Computed values

Formula; System; Method; Vacuum level shift relative to the unmodified surface, referenced to the electrostatic potential deep in the slab [eV]
fluorine-exchanged hydroxylated α-Al2O3(0001) (15.3 bridging OH nm⁻², 15.3 nm⁻² of them replaced by F); A = 1.37 nm² per surface cell; RPBE//r2SCAN+rVV10; 3.31